Computed values

Hf2GeSiO8 (space group C2/m)
functional: RPBE
cell volume per atom: 11.0 Å3/atom

ordered Mg0.5Cd0.5S (space group R3m, rhombohedral), (11-20) face, 4.1 Å film
functional: r2SCAN meta-GGA
ionisation energy: 6.66 eV